With r²SCAN, we obtain for Mg3InB (space group #221) a D_calc of 3.35 g cm⁻³, an energy above the convex hull of competing phases of 280 meV/atom, an E_coh of 2.60 eV per atom and a density of states at the Fermi level of 0.37 per eV per atom.